Simulation summary

beta1-Cu3Al (space group Fm-3m), uniaxial [001] strain of +2% by r2SCAN -> density of states within about 0.2 eV of the Fermi level 0.255 states/eV per atom, mean Fermi velocity 12.25 10⁵ m/s
tetragonal CuGa3P2S2 (space group P-4m2) by PBEsol -> lowest optical phonon at the zone centre (negative if imaginary) 72.30 cm⁻¹
SrZnO2 (space group Pnma) by r2SCAN -> lowest optical phonon at the zone centre (negative if imaginary) 42.15 cm⁻¹
cubic ScZrSi4 (space group F-43m) by HSE06 -> volume 15.3 Å³/atom
hexagonal MgGeN2 (space group P63/mmc) by PBEsol (remark: without LO-TO splitting) -> top optical phonon 1004 cm-1
rhombohedral NiMoF6 (space group R-3) by HSE06 -> calculated band gap 2.31 eV
tetragonal Ga2Se2Te (space group I41md), -4.5% biaxial strain in (110), no Poisson relaxation by PET-MAD-S 1.6 (machine-learned potential) (remark: without LO-TO splitting) -> top optical phonon 300 cm-1
cubic NbOsSb (space group F-43m) by r2SCAN -> hole mass (harmonic mean over directions) 0.521 m_e